DFT-PBEsol predicts that NbO6Pb2Sn (R3m) has a formation energy per atom of -1.7 eV per atom.

SevenNet-l3i5 (machine-learned potential) gives HfInSe2 (R-3m) a lowest optical phonon frequency at Γ (imaginary shown as negative) of -31.24 cm⁻¹.

r2SCAN+D3(BJ) predicts that AsBrTe (P3m1) has a lowest optical phonon frequency at Γ (imaginary shown as negative) of 72.88 cm⁻¹.

DFT-PBEsol gives Ga2Ge2LaY (P-3m1) (remark: doubtful: the cell's symmetry or starting geometry may have kept it from a lower structure) a density of electronic states g(E) within roughly 0.2 eV on either side of the Fermi level of 0.310 states/eV per atom, a direction-averaged ωp of 3.388 eV, a bare in-plane plasma frequency ωp,ab of 3.637 eV, a Drude ħω_p (c-axis component) of 2.825 eV, a direction-averaged ρλ of 26.93 10⁻¹⁶ Ω m² and an in-plane ρλ product of 24.30 10⁻¹⁶ Ω m².

DFT-r2SCAN predicts that WGe2 (I4/mmm) (+0.5% uniaxial strain along [110]) has a volume of 15 Å³ per atom.

vdW-DF2 predicts that TaF4 (Fmmm) has a density of electronic states g(E) within roughly 0.4 eV on either side of the Fermi level of 0.605 states/eV per atom.

DFT-HSE06 gives rhodium aluminide (P4/mmm) (at the lattice parameters of AgAl) a density of electronic states g(E) within roughly 0.2 eV on either side of the Fermi level of 0.348 states/eV per atom and a mean magnitude of the group velocity on the Fermi surface of 9.125 10⁵ m/s.

PET-OMAD-S (machine-learned potential) predicts that Al3GaHf2 (R-3m) has an elastic constant C44 of 84.81 GPa, a Poisson's ratio (Voigt–Reuss–Hill average) of 0.206, a longitudinal wave speed cL in a polycrystal of 5.199 km s⁻¹, a transverse wave speed cT in a polycrystalline solid of 3.164 km s⁻¹ and a θD from the mean sound velocity of 407.0 K.